{"formula": "tetragonal Mo₂N", "case": "-2% isotropic strain within the (001) plane", "xc": "r2SCAN meta-GGA", "density of states within about 0.2 eV of the Fermi level [states/eV per atom]": 0.657, "energy relative to the unstrained cell [meV/atom]": 15.90, "mean in-plane stress, positive in tension [GPa]": -11.09}
{"formula": "TaAgCo2", "sg": "P4/mmm", "xc": "DFT (PBEsol)", "remark": "doubtful", "density of states within about 0.2 eV of the Fermi level [states/eV per atom]": 0.153}
{"formula": "potassium manganese cobalt fluoride K₂MnCoF₆", "sg": "P4/mmm", "xc": "DFT-LDA", "remark": "not the ground state", "density of states within about 0.2 eV of the Fermi level [states/eV per atom]": 0.547, "spin polarisation near the Fermi level [%]": -71.27, "largest spin moment on one atom [μB]": 4.410}
{"formula": "SnSi6C3", "sg": "Cm", "case": "at 3 GPa", "xc": "GFN1-xTB (tight binding)", "density of states within about 0.2 eV of the Fermi level [states/eV per atom]": 0.324}